a-InGaZnO₄ obtained at a quenching rate of 3 K ps⁻¹, O atom (neighbours Ga at 1.86 Å (which has 4 O), Ga at 1.88 Å (4 O), Ga at 1.88 Å (4 O)), defect-free, melt-quenched sample 3, broadened by 1 eV, energy scale aligned to the experimental peak of ZnO / r2SCAN with half a core hole (remark: not checked against measurements; a learned potential made the glass) / peak cross-section of the O K-edge absorption (1st of 3 peaks): 1.15 Mb / peak cross-section of the O K-edge absorption (2nd of 3 peaks): 1.58 Mb / peak cross-section of the O K-edge absorption (3rd of 3 peaks): 0.41 Mb